{"formula": "KS2U", "sg": "R-3m", "xc": "GGA-PBEsol", "PBEsol Eg of the non-f bands at the Hubbard-I valence [eV]": 1.8}